{"formula": "ordered In0.25Al0.75As", "sg": "#215", "case": "point defect H_As, chemically ordered alloy", "xc": "DD-RSH-CAM", "shortest H–Al bond length, q = +2 [Å]": 1.73, "H displacement from the ideal lattice site, charge state +2 [Å]": 0.98, "shortest H–Al bond length, q = 0 [Å]": 1.84, "H displacement from the ideal lattice site, charge state 0 [Å]": 1.32, "shortest H–Al bond length, q = -1 [Å]": 1.59, "H displacement from the ideal lattice site, charge state -1 [Å]": 1.14}